| Formula | Case | Functional | Remark | Result |
|---|---|---|---|---|
| amorphous SiO2 film surface carrying 4.1 fluorine atoms per nm² | etch step (*O)3SiF + Cl2(g) → (*O)2SiClF + *OCl (Cl2 breaking the Si-O back bond), bonded neighbors of one Si in the initial state: F (1.56 Å), O (1.61 Å), O (1.62 Å), O (1.63 Å), lateral cell area 1.45 nm² | transition-state theory on ωB97M-V//r²SCAN+rVV10 | r2SCAN+rVV10 missed its lab check on barriers; a lower path may exist; a spin crossing wasn't calculated; one patch of a glass that a learned potential made; one site of one small amorphous model; the surface is metastable, as it has a lower form | log10 of the rate of passing over the activation barrier in s⁻¹ per available site, gas reactant at 1 Torr, 25 °C -59.7; log10 of the rate of passing over the activation barrier in s⁻¹ per available site, gas reactant at 1 Torr, 250 °C -33.1; log10 of the rate of passing over the activation barrier in s⁻¹ per available site, gas reactant at 1 Torr, 600 °C -18.8; log10 of the rate coefficient in s⁻¹ for crossing the activation barrier from the adsorbed state, 25 °C -55.6; log10 of the rate coefficient in s⁻¹ for crossing the activation barrier from the adsorbed state, 250 °C -26.6; log10 of the rate coefficient in s⁻¹ for crossing the activation barrier from the adsorbed state, 600 °C -11.2 |
| Si(110) with a monolayer of H (one on each outermost Si atom) | etch step (*Si)(*SiH)2SiI + I2(g) → (*Si)(*SiH)SiI2 + *SiHI (I2 breaking the Si-Si chain bond), cell area 1.25 nm² | transition-state theory on r²SCAN+rVV10 | this method missed its lab check on barriers; a lower path may exist | log₁₀[r(1 Torr, 25 °C)/s⁻¹] for reaction from the gas phase (r per free site) -34.9; log₁₀[r(1 Torr, 250 °C)/s⁻¹] for reaction from the gas phase (r per free site) -19.4; log₁₀[r(1 Torr, 600 °C)/s⁻¹] for reaction from the gas phase (r per free site) -11.1; log₁₀[k(25 °C)/s⁻¹] for reaction from the adsorbed complex -30.7; log₁₀[k(250 °C)/s⁻¹] for reaction from the adsorbed complex -12.5; log₁₀[k(600 °C)/s⁻¹] for reaction from the adsorbed complex -2.8 |